Calculations on NbSbO5 (P-1) with HSE06 hybrid DFT yield a calculated electronic band gap of 4.13 eV. With r2SCAN meta-GGA, we obtain for La3YS6 (C2/m) a calculated electronic band gap of 2.23 eV. Calculations on Mg4As2O (R-3) with HSE06 hybrid DFT yield a calculated electronic band gap of 1.44 eV. Calculations on Ga5As3S3 (Pna21) with HSE06 hybrid DFT yield a calculated electronic band gap of 2.34 eV. With HSE06 hybrid DFT, we obtain for TaVO4 (P-421m) a calculated electronic band gap of 2.82 eV. With HSE06 hybrid DFT, we obtain for Lu2TiO5 (Cmcm) a calculated electronic band gap of 4.87 eV. Calculations on ordered AlSb0.5As0.5 (I-42d) with HSE06 with spin-orbit coupling yield a calculated electronic band gap of 1.67 eV. Calculations on Ca4Mg2Sb2S3 (P-3m1) (start: r²SCAN) with GW (G0W0 from r2SCAN) yield a calculated electronic band gap of 2.16 eV.